DFT results

Within LAK on r2SCAN geometries, an O atom (bonded to 3 In; 3.13 Å from the defect) at interstitial H (charge +1; as a hydroxyl; nearest metals Zn at 2.3 Å, In at 2.6 Å, In at 2.7 Å, In at 2.8 Å and In at 3.0 Å) in amorphous In-Zn oxide (In:Zn = 2:1) (remark: such values missed their lab check; a learned potential made the glass) is found to have a C_Q (e²qQ/h) of ¹⁷O of 4.45 MHz.
Within HSE06 on r2SCAN geometries, an O atom (bonded to 1 Ga and 2 Zn; 3.58 Å from the defect) at interstitial H (charge +1; as a hydroxyl; nearest metals Ga at 2.4 Å, Zn at 2.4 Å, Ga at 2.6 Å, Ga at 3.1 Å and Ga at 3.3 Å) in Ga-Zn-O in the amorphous phase (Ga:Zn at. ratio 2:1) (remark: such values missed their lab check; a learned potential made the glass) is found to have a C_Q (e²qQ/h) of ¹⁷O of 5.52 MHz.
Within LAK on r2SCAN geometries, an O atom (bonded to 3 In and 1 Ga; 3.24 Å from the defect) at interstitial H (charge +1; as a hydroxyl; nearest metals In at 2.3 Å, In at 2.5 Å, In at 2.8 Å, In at 2.8 Å and In at 2.8 Å) in amorphous In-Ga oxide (In:Ga = 2:1) (remark: such values missed their lab check; a learned potential made the glass) is found to have a C_Q (e²qQ/h) of ¹⁷O of -2.25 MHz.
An O atom (bonded to 1 In and 2 Ga; 3.06 Å from the defect) at an O vacancy (charge +2; the missing O was bonded to 1 In and 2 Ga; nearest metals Ga at 2.2 Å, In at 2.3 Å, Ga at 2.7 Å, Ga at 2.9 Å and Ga at 3.3 Å) in In-Ga-O in the amorphous phase (In:Ga at. ratio 1:5) was studied in LAK on r2SCAN geometries (remark: such values missed their lab check; a learned potential made the glass), where its C_Q (e²qQ/h) of ¹⁷O equals 6.31 MHz.
Within r²SCAN, an O atom (bonded to 2 Ga and 1 Zn; 3.21 Å from the defect) at an O vacancy (charge +2; the missing O was bonded to 2 Ga and 1 Zn; nearest metals Ga at 1.8 Å, Zn at 2.5 Å, Ga at 2.6 Å, Ga at 2.7 Å and Ga at 3.4 Å) in Ga-Zn-O in the amorphous phase (Ga:Zn at. ratio 1:1) (remark: such values missed their lab check; a learned potential made the glass; includes a lasting rearrangement of the glass) is found to have a C_Q (e²qQ/h) of ¹⁷O of 4.65 MHz and a quadrupolar asymmetry of 0.39.
Within HSE06 on r2SCAN geometries, an O atom (bonded to 2 Ga and 1 Zn; to 3 Ga and 1 Zn without the defect; 3.62 Å from the defect) at an O vacancy (charge +2; the missing O was bonded to 3 Ga; nearest metals Ga at 2.2 Å, Ga at 2.5 Å, Ga at 2.6 Å, Ga at 3.1 Å and Zn at 3.1 Å) in Ga-Zn-O in the amorphous phase (Ga:Zn at. ratio 5:1) (remark: such values missed their lab check; a learned potential made the glass) is found to have a C_Q (e²qQ/h) of ¹⁷O of 3.46 MHz.
An O atom (bonded to 2 In and 2 Ga; to 1 In and 2 Ga without the defect; 3.20 Å from the defect) at interstitial H (charge +1; as a hydroxyl; nearest metals Zn at 2.4 Å, In at 2.7 Å, In at 2.8 Å, Zn at 2.9 Å and Ga at 3.2 Å) in amorphous mixed oxide of indium, gallium and zinc in the atomic proportions 1:4:1 was studied in r²SCAN (remark: such values missed their lab check; a learned potential made the glass), where its C_Q (e²qQ/h) of ¹⁷O equals 2.55 MHz and its quadrupolar asymmetry equals 0.73.
Within HSE06 on r2SCAN geometries, an O atom (bonded to 3 In and 1 Ga; 3.08 Å from the defect) at an O vacancy holding two H (charge +2; as one H on metal and a hydroxyl; the missing O was bonded to 1 In and 2 Ga; nearest metals Ga at 1.9 Å, In at 2.1 Å, Ga at 2.5 Å, In at 3.1 Å and Ga at 3.5 Å) in amorphous mixed oxide of indium, gallium and zinc in the atomic proportions 2:3:1 (remark: such values missed their lab check; a learned potential made the glass; the sign means little, as η is near 1) is found to have a C_Q (e²qQ/h) of ¹⁷O of 2.80 MHz.
Within LAK on r2SCAN geometries, an O atom (neighbours Ga at 1.82 Å (which has 4 O), Ga at 1.83 Å (4 O), In at 2.32 Å (5 O); 3.37 Å from the defect) at an O vacancy holding one H (charge +1; as H on metal; the missing O was bonded to 1 In and 2 Ga; nearest metals Ga at 1.9 Å, In at 2.2 Å, Ga at 2.3 Å, Ga at 3.1 Å and Ga at 3.7 Å) in amorphous In-Ga oxide (In:Ga = 1:2) (remark: such values missed their lab check; a learned potential made the glass) is found to have a C_Q (e²qQ/h) of ¹⁷O of 4.50 MHz and a quadrupolar asymmetry of 0.42.
An O atom (bonded to 4 In; 2.98 Å from the defect) at an O vacancy (charge 0; the missing O was bonded to 3 In; nearest metals In at 1.6 Å, In at 1.8 Å, In at 2.3 Å, Ga at 3.6 Å and In at 3.8 Å) in In-Ga-O in the amorphous phase (In:Ga at. ratio 3:1) was studied in LAK on r2SCAN geometries (remark: such values missed their lab check; a learned potential made the glass), where its C_Q (e²qQ/h) of ¹⁷O equals 0.82 MHz.
Within HSE06 on r2SCAN geometries, an O atom (bonded to 4 In at 2.09 to 2.24 Å) in amorphous mixed oxide of indium, gallium and zinc in the atomic proportions 10:1:1 (defect-free, melt-quenched sample 6) (remark: such values missed their lab check; a learned potential made the glass) is found to have a C_Q (e²qQ/h) of ¹⁷O of 3.40 MHz.
Within LAK on r2SCAN geometries, an O atom (bonded to 1 In, 1 Ga and 1 Zn; 2.74 Å from the defect) at an O vacancy with one H 3.5 Å away (charge -1; as H on metal; the missing O was bonded to 1 Ga and 3 Zn; the metals nearest to the vacant site are Zn at 1.5 Å, Ga at 1.7 Å, Zn at 2.0 Å, In at 3.3 Å and Ga at 3.5 Å) in amorphous mixed oxide of indium, gallium and zinc in the atomic proportions 3:2:1 (remark: such values missed their lab check; a learned potential made the glass; metals trap two of the electrons, and in HSE06 such forms are almost never as stable as charge +1) is found to have a C_Q (e²qQ/h) of ¹⁷O of 3.26 MHz.
Within HSE06 on r2SCAN geometries, an O atom (bonded to 1 Ga and 2 Zn; 3.19 Å from the defect) at interstitial H (charge +1; as a hydroxyl; nearest metals Ga at 2.2 Å, Ga at 2.4 Å, Zn at 2.5 Å, Zn at 2.7 Å and Zn at 2.9 Å) in Ga-Zn-O in the amorphous phase (Ga:Zn at. ratio 1:2) (remark: such values missed their lab check; a learned potential made the glass) is found to have a C_Q (e²qQ/h) of ¹⁷O of 4.25 MHz.
Within HSE06 on r2SCAN geometries, an O atom (bonded to 1 In and 3 Zn; 3.13 Å from the defect) at an O vacancy holding one H (charge -1; as H on metal; the missing O was bonded to 1 In and 3 Zn; nearest metals Zn at 1.5 Å, Zn at 1.9 Å, In at 2.2 Å, Zn at 2.7 Å and Zn at 2.9 Å) in amorphous In-Zn oxide (In:Zn = 1:3) (remark: such values missed their lab check; a learned potential made the glass; it may ionize in a larger cell; metals trap two of the electrons, and in HSE06 such forms are almost never as stable as charge +1; the sign means little, as η is near 1) is found to have a C_Q (e²qQ/h) of ¹⁷O of 2.82 MHz.
Within HSE06 on r2SCAN geometries, an O atom (bonded to 4 Zn at 1.94 to 2.06 Å) in In-Zn-O in the amorphous phase (In:Zn at. ratio 1:5) (defect-free, melt-quenched sample 5) (remark: such values missed their lab check; a learned potential made the glass) is found to have a C_Q (e²qQ/h) of ¹⁷O of -3.28 MHz.